LAK on r²SCAN geometries gives a Zn atom (bonded to 4 O; 3.64 Å from the defect) at interstitial H (charge -1; as H on metal; nearest metals Ga at 1.7 Å, Zn at 1.7 Å, Zn at 3.4 Å, In at 3.6 Å and Zn at 3.6 Å) in low-density non-crystalline InGaZnO4 (mass density 4.75 g/cm³) (remark: such values missed their lab check; a learned potential made the glass; usually not the lowest form at this charge) an electric quadrupole interaction constant C_Q(⁶⁷Zn) of -8.3 MHz.